DFT results

r2SCAN ΔSCF gives the O atom (of those within 4 Å) whose 1s level changes most at an O vacancy (charge 0) in amorphous phase of In-Ga-Zn-O with 5:1:6 cation stoichiometry (remark: not checked against measurements; a learned potential made the glass; some sites may ionize in a larger cell; some sites include a lasting rearrangement of the glass) a mean shift in O 1s core-electron binding energy (ΔCEBE) across 15 sites, measured from the oxygen average in the defect-free film of 0.08 eV, an Eb(O 1s, lowest of 15 sites) − Eb(O 1s, defect-free film mean) of -1.26 eV, a ΔBE(O 1s) relative to the O mean in the defect-free film (max of 15 sites) of 0.87 eV and a 1-standard-deviation spread of the O 1s XPS chemical shift over 15 sites of 0.51 eV.
HSE predicts that a substitutional Pd impurity at the Si site in 3C-silicon carbide (F-43m, #216) has a max. stable charge state q of 2 e and a minimum stable charge q_min of -1 e.